{"formula": "RbRhSe₂", "sg": "R3̄m, No. 166", "xc": "revTPSS", "CBM effective mass [mₑ]": 0.29}
{"formula": "magnesium tin nitride (MgSnN₂)", "sg": "I4₁/amd, No. 141", "xc": "r2SCAN meta-GGA", "CBM effective mass [mₑ]": 0.20}
{"formula": "PbZn₃SeTe₃", "sg": "Pmm2, No. 25", "xc": "EV93", "CBM effective mass [mₑ]": 0.28}
{"formula": "AlGa₃S₂Te₄", "sg": "P1, No. 1", "xc": "DFT (PBEsol)", "CBM effective mass [mₑ]": 0.31}
{"formula": "BaCaLaNbO6", "sg": "I-4", "xc": "r²SCAN+D3(BJ)-ATM", "remark": "doubtful", "CBM effective mass [mₑ]": 1.77}
{"formula": "BaSrZnTeO₆", "sg": "F4̄3m, No. 216", "xc": "r2SCAN meta-GGA", "CBM effective mass [mₑ]": 0.25}
{"formula": "SrCaCdAsP", "sg": "Cmc21", "xc": "DFT (PBEsol)", "remark": "doubtful", "CBM effective mass [mₑ]": 0.35}
{"formula": "Cs₃Ga₃SbAs₂H₃", "sg": "R3, No. 146", "xc": "r2SCAN meta-GGA", "CBM effective mass [mₑ]": 0.09}
{"formula": "Rb₂PdF₂Cl₂", "sg": "Pmm2, No. 25", "xc": "TM", "CBM effective mass [mₑ]": 1.42}
{"formula": "SnPbMg2SeTe3", "sg": "Pm", "xc": "r2SCAN meta-GGA", "remark": "doubtful", "CBM effective mass [mₑ]": 0.26}
{"formula": "InAl2As2Sb", "sg": "Cm", "xc": "HSE06 hybrid DFT", "CBM effective mass [mₑ]": 0.11}
{"formula": "KRhS₂", "sg": "R3̄m, No. 166", "xc": "BLYP", "CBM effective mass [mₑ]": 0.41}
{"formula": "ordered ZnS₀.₈Se₀.₂", "sg": "R3m, No. 160", "xc": "DFT (PBEsol)", "CBM effective mass [mₑ]": 0.15}
{"formula": "ordered MgSe₀.₅Te₀.₅", "sg": "R3̄m, No. 166", "xc": "DFT-LDA", "CBM effective mass [mₑ]": 0.24}
{"formula": "Al5P2As2Sb", "sg": "R3m", "xc": "r2SCAN meta-GGA", "CBM effective mass [mₑ]": 0.33}
{"formula": "Ga2BiSbO8", "sg": "Cmmm", "xc": "r2SCAN meta-GGA", "CBM effective mass [mₑ]": 0.17}